First-principles data

trigonal TaWS2Se2 [#156], Mo dopant on a W site, substitution level 1/4; vdW-DF-cx (remark: doubtful: it includes the strain energy of another functional's geometry); substitution energy E_sub -0.38 eV
Rh4NiZn [C2/m], (010) surface, 11.8 Å film; r²SCAN+rVV10; density of states within about 0.2 eV of the Fermi energy 1.518 states/eV per atom
hexagonal TlInSb4 [#191], neutral In antisite on the Tl site, 36-site supercell; PBEsol (remark: doubtful); density of states within about 0.4 eV of the Fermi energy 0.472 states/eV per atom
Pd3Cu13 [Amm2], neutral Pd-on-Cu antisite (site 3 of 7), 32-atom cell, Pd-rich; PBEsol; formation enthalpy -0.13 eV
Ti2TeSe6, Sb dopant on a Te site in a sheet, substitution level 1/5; HSE06 (remark: doubtful); vacuum work function 5.90 eV
hexagonal Ru3Pt [#194], Pd dopant on a Ru site, substitution level 1/18; HSE06; density of states within about 0.4 eV of the Fermi energy 0.821 states/eV per atom
tetragonal AgCu2BiF8 [#97], Cr dopant on a Cu site, substitution level 1/4; r²SCAN; cell length a 5.556 angstrom; length of lattice vector c 10.55 angstrom; ⟨d_NN⟩ (dopant site, 4-fold coordination) 1.946 angstrom; lattice volume change on a per-atom basis 1.008 %
(010) monoclinic Sr2Ir2Sn surface [#15], 9.1 Å thin film; HSE06; computed bandgap energy 0.00 eV
monoclinic SrMg3Cu [#11], neutral vacant Cu site, 60-site supercell; r²SCAN; density of states within about 0.4 eV of the Fermi energy 0.518 states/eV per atom
orthorhombic CdSe (cadmium selenide) [#59]; PBEsol; computed lowest direct band-gap energy E_dir 0.622 eV [experiment: CdSe (hexagonal, P63mc): band gap = 1.8 eV]
cubic Ca3GaO [#221], Cd dopant on a Ga site, substitution level 1/8; r²SCAN (remark: doubtful); substitution energy E_sub 0.76 eV
ScIn6GaN8 [C2/m], neutral In vacancy (site 1 of 3), 32-atom cell, from the pure elements; optB88-vdW (remark: doubtful: it includes the strain energy of another functional's geometry); formation enthalpy 4.24 eV